Q: What does DFT (PBEsol) give for MgLu3Rh3Cu2 in Amm2?
A: The electronic DOS in a window of about ±0.4 eV centered on the Fermi energy is 0.441 states/eV per atom.

Q: What does HSE06 hybrid DFT give for In incorporated on the Pd sublattice (next to 6 Ag, 4 Pd and 2 Sn) in Pd3Ag2Sn in P2/m (1 in 12)?
A: The electronic DOS in a window of about ±0.4 eV centered on the Fermi energy is 0.293 states/eV per atom.

Task: estimate the vdW-DF-cx result for Au7Cu2(10-10) in P-62m (13.3 Å film).
Answer: E_vac − E_F 5.23 eV

Task: estimate the HSE06 hybrid DFT result for a neutral Sn monovacancy in PtPdSn4 in P4/mmm (24-atom cell).
Answer: electronic DOS in a window of about ±0.4 eV centered on the Fermi energy 0.336 states/eV per atom